[GGA-PBE] BaCaMg4As4 (P2/m) (remark: doubtful: it includes the strain energy of another functional's geometry): formation enthalpy = -0.93 eV/atom
[GGA-PBE] Lu2Co12As7 (P-6, hexagonal): formation enthalpy = -0.45 eV/atom
[PW91] Fe2Co3Mn3 (R-3m, rhombohedral) (remark: doubtful: it includes the strain energy of another functional's geometry): formation enthalpy = 0.10 eV/atom
[SevenNet-0 (machine-learned potential)] Li2Zn2NP (R3m): formation enthalpy = -0.32 eV/atom